Calculated properties

[ωB97X-D3(BJ)] the gas-phase protolysis RuOF3I + HI → RuOF2I2 + HF: new Ru–I bond length in the first product = 2.55 Å, Mayer bond order between the newly bonded Ru and I atoms in the first product = 1.11, Hirshfeld charge of Ru in the first product = 0.70 e, newly formed H–F bond distance in product 2 = 0.93 Å, Mayer's bond order for the new hydrogen-fluorine bond in the second-listed product = 0.97